Calculated properties

clean Si(001)-2x1, rebonded SB-stepped, reaction NH3(g) → NH2* + H* (dissociative adsorption) at the two atoms of the upper terrace's last dimer (bare Si and bare Si), 4.73 nm² surface cell | transition-state theory on HSE06-D3(BJ)//r2SCAN+rVV10 (remark: r2SCAN+rVV10 missed its lab check on barriers; the steps were kept buckled, though a level form with spins is lower in some methods) | log10 of the number of barrier crossings per second per free site from the gas at 1 Torr, 800 °C: 4.6 | log10 of the number of barrier crossings per second per free site from the gas at 1 Torr, 1000 °C: 4.4 | log10 of the rate coefficient in s⁻¹ for crossing the barrier out of the adsorbed state at 400 °C: 5.2 | log10 of the rate coefficient in s⁻¹ for crossing the barrier out of the adsorbed state at 600 °C: 6.9 | log10 of the rate coefficient in s⁻¹ for crossing the barrier out of the adsorbed state at 800 °C: 8.0 | log10 of the rate coefficient in s⁻¹ for crossing the barrier out of the adsorbed state at 1000 °C: 8.7
OH-terminated α-cristobalite SiO₂(101) with 4.9 OH nm⁻² as single silanols, reaction O-Zr(NEtMe)3* + H2S → O-Zr(NEtMe)2(SH)* + HNEtMe (co-reactant's ligand exchange; following O-H* + Zr(NEtMe)4 → O-Zr(NEtMe)3* + HNEtMe; the grafted Zr is bonded to one O and one OH of the surface), 1.63 nm² supercell | transition-state theory on HSE06-D3(BJ)//r2SCAN+rVV10 with a ωB97M-V cluster correction (remark: r2SCAN+rVV10 missed its lab check on barriers) | log10 of the number of barrier crossings per second per free site from the gas at 1 Torr and 400 °C: 4.8 | lg(k/s⁻¹) from an intermediate at 100 °C: 1.7 | lg(k/s⁻¹) from an intermediate at 200 °C: 3.5 | lg(k/s⁻¹) from an intermediate at 300 °C: 4.7 | lg(k/s⁻¹) from an intermediate at 400 °C: 5.5
NH₂/NH-terminated β-Si₃N₄(0001) (6.0 and 6.0 nm⁻², respectively), reaction N-H* + TiBr4 → N-TiBr3* + HBr (first ligand exchange), 1.50 nm² supercell | transition-state theory on r2SCAN+rVV10 (remark: this method missed its lab check on barriers; a lower path may exist) | log10 of the number of barrier crossings per second per free site from the gas at 1 Torr and 100 °C: -0.2 | log10 of the number of barrier crossings per second per free site from the gas at 1 Torr and 200 °C: -0.2 | log10 of the number of barrier crossings per second per free site from the gas at 1 Torr and 300 °C: -0.2 | log10 of the number of barrier crossings per second per free site from the gas at 1 Torr and 400 °C: -0.2 | lg(k/s⁻¹) from an intermediate at 100 °C: 0.7 | lg(k/s⁻¹) from an intermediate at 200 °C: 3.2
Ge(111) with one H on each top Ge atom, etch step (*Ge)3GeCl + HF(g) → (*Ge)2GeClF + *GeH (HF breaking the Ge-Ge back bond), 1.25 nm² surface cell | transition-state theory on RPBE//r2SCAN+rVV10 (remark: r2SCAN+rVV10 missed its lab check on barriers) | common logarithm of the reaction frequency per free site in s⁻¹ at 25 °C, gas supplied at 1 Torr: -33.6 | common logarithm of the reaction frequency per free site in s⁻¹ at 250 °C, gas supplied at 1 Torr: -18.0 | common logarithm of the reaction frequency per free site in s⁻¹ at 600 °C, gas supplied at 1 Torr: -9.5
diamond(100)-(2×1), with one H on each dimer atom, etch step H2O2(g) → H2O (near the surface, with no covalent bond to it) + O (on a further C and a further H), with the surface's C-H parted (the first reaction of H2O2 near the C-C dimer bond of (*C)2(*CH)CH), 1.01 nm² cell | transition-state theory on rev-vdW-DF2//r2SCAN+rVV10 (remark: r2SCAN+rVV10 missed its lab check on barriers; another bond may react more easily; its electronic state is in doubt) | common logarithm of the reaction frequency per free site in s⁻¹ at 25 °C, gas supplied at 1 Torr: -14.4 | common logarithm of the reaction frequency per free site in s⁻¹ at 250 °C, gas supplied at 1 Torr: -6.7 | common logarithm of the reaction frequency per free site in s⁻¹ at 600 °C, gas supplied at 1 Torr: -2.4 | log10 of the unimolecular rate constant in s⁻¹ at 25 °C, adsorbed state to transition state: -6.9
3C-SiC(001) (2×1), H-covered apart from the site, reaction SiH2(g) + CH3* → CH2(SiH3)* (insertion in a surface bond) at a surface Si atom, neighbouring Si capped by H, 1.52 nm² simulation cell | transition-state theory on r2SCAN+rVV10 (remark: not checked against measurements; a structure isn't fully relaxed) | log10 of the number of barrier crossings per second per free site from the gas at 1 Torr, 1100 °C: 1.7 | log10 of the number of barrier crossings per second per free site from the gas at 1 Torr, 1350 °C: 2.0 | log10 of the number of barrier crossings per second per free site from the gas at 1 Torr, 1600 °C: 2.2
amorphous-state HfF₄, ligand transfer F* + HI → I* + HF, which hands I to a top Hf atom (originally bonded to 6 F), 1.39 nm² surface cell | transition-state theory on HSE06-D3(BJ)//r2SCAN+rVV10 (remark: r2SCAN+rVV10 missed its lab check on barriers; one site of one small amorphous model; the products lie above the transition state) | common logarithm of the reaction frequency per free site in s⁻¹ at 150 °C, gas supplied at 1 Torr: 0.4 | common logarithm of the reaction frequency per free site in s⁻¹ at 250 °C, gas supplied at 1 Torr: 0.7 | common logarithm of the reaction frequency per free site in s⁻¹ at 350 °C, gas supplied at 1 Torr: 0.9 | log10 of the unimolecular rate constant in s⁻¹ at 150 °C, adsorbed state to transition state: 5.9 | log10 of the unimolecular rate constant in s⁻¹ at 250 °C, adsorbed state to transition state: 7.2 | log10 of the unimolecular rate constant in s⁻¹ at 350 °C, adsorbed state to transition state: 8.0